Q: What does r2SCAN+U give for SrFeTeO$_{6}$ (space group C2)?
A: The bulk modulus is 99 GPa.

Task: estimate the DFT-r2SCAN result for Mg$_{2}$Ti$_{5}$C$_{3}$ (space group R$\bar{3}$m).
Answer: shear modulus 60 GPa and Young's modulus 153 GPa

Q: What does DFT-r2SCAN give for Zr$_{8}$Sn$_{4}$CN$_{3}$ (space group P$\bar{3}$m1)?
A: The volume is 18 Å³/atom.

Q: What does hybrid HSE06, Reuss's bound at 300 K give for Ti$_{2}$Si$_{2}$O$_{7}$ (space group C2/m)?
A: The Reuss bulk modulus at 300 K by HSE06 is 157.4 GPa.

Task: estimate the DFT-r2SCAN result for CaCoIO$_{6}$ (space group P312).
Answer: bulk modulus 120 GPa

Task: estimate the DFT-r2SCAN result for MoNi$_{5}$Cu$_{2}$ (space group I4/mmm).
Answer: volume 11 Å³/atom

Q: What does a photodiode's simulation (drift-diffusion, with HSE06's gap and AMSET on r2SCAN's bands) give for β-magnesium molybdate (space group C2/m)?
A: The photodiode bandwidth is 0.25 GHz, the bandwidth-efficiency product is 0.25 GHz, the saturation current density is 15.9 A/cm² and the quantum efficiency at 193 nm is 100 %.

Task: estimate the r2SCAN, from the elastic constants result for beta-PtO2 (space group Pnnm).
Answer: longitudinal sound speed of a polycrystal 5.61 km/s, shear sound speed of a polycrystal 2.91 km/s and Debye temperature from the elastic constants 429 K

Q: What does DFT-PBEsol give for CoIn (space group P4/nmm) (remark: the magnetic order is undecided)?
A: The net moment is 0.7 μB/atom.

Q: What does DFT-r2SCAN give for Pd4AuBi (space group C2/m)?
A: The bulk modulus is 149 GPa.

Q: What does DFT-r2SCAN give for cubic antiperovskite Mg$_{3}$AsN?
A: The electronic permittivity by r2SCAN is 8.59.

Task: estimate the Meep, on r2SCAN result for Y2Zn17 (space group R-3m) (gap: HSE06).
Answer: mask's difference in best focus between two pitches 18.1 nm and contrast of the mask's dense lines 93.4 %

Task: estimate the DFT-r2SCAN result for the (110) surface of RuGe$_{2}$ (space group C2/m).
Answer: work function 4.7 eV

Q: What does r2SCANh give for orthorhombic holmium aluminate?
A: The density is 7.98 g/cm³ and the energy above competing phases is -8 meV/atom.

Q: What does DFT-r2SCAN give for the (10$\bar{1}$2) surface of Ti$_{5}$Ga$_{3}$B (space group P6$_{3}$/mcm)?
A: The work function is 4.2 eV.

Q: What does HSEsol, of the electrons alone, at long wavelengths give for chalcopyrite zinc tin phosphide?
A: The birefringence is 0.010 and the refractive index is 3.120.